| Formula | Space group | Case | Functional | Remark | Electron effective mass [m_e] |
|---|---|---|---|---|---|
| ZnZrI6 | R3 | - | LDA | - | 0.54 |
| ordered Cd0.5Zn0.5Te | P3m1 | -0.75% isotropic strain within the (0001) plane | PBE+D3(BJ) | - | 0.08 |
| Ag3CuS2 | Ibam | - | WC | - | 0.24 |
| LaScO3 | C2/m | at a pressure of 6 GPa | GGA-PBE | doubtful | 1.50 |
| MgCd3Zn3Se7 | R3m | +1.5% isotropic strain within the (0001) plane | GGA-PBEsol | - | 0.08 |
| BaBiO2Cl | Cmcm | +2% biaxial strain in the (001) plane | PBE+D4 | - | 0.86 |
| InGaAl2S5O | P1 | -1.5% isotropic strain within the (001) plane | r²SCAN | doubtful | 0.61 |
| ordered AlAs0.5Sb0.5 | R3m | -0.8% isotropic strain within the (0001) plane | GGA-PBE | - | 0.09 |
| Li2SiO3 | Cmc21 | -2.4% isotropic strain within the (001) plane | GGA-PBEsol | - | 0.56 |
| BaAl2HfO6 | I-42m | - | r²SCAN | - | 1.61 |
| TaVO5 | Cmcm | - | GGA-PBEsol | doubtful | 0.53 |
| paraelectric SbSI | - | - | rev-vdW-DF2 | - | 0.32 |
| GaBNP | P-6m2 | - | optB86b-vdW | - | 0.24 |
| ZrCoP | F-43m | - | TASK | doubtful | 2.40 |
| K3P | P63/mmc | +1.8% shear, axes [1-100] and [0001] | GGA-PBE | doubtful: the gap is so narrow that the bands may be inverted | 0.11 |
| YGe2TaO6 | Fm-3m | - | mBJ | - | 0.37 |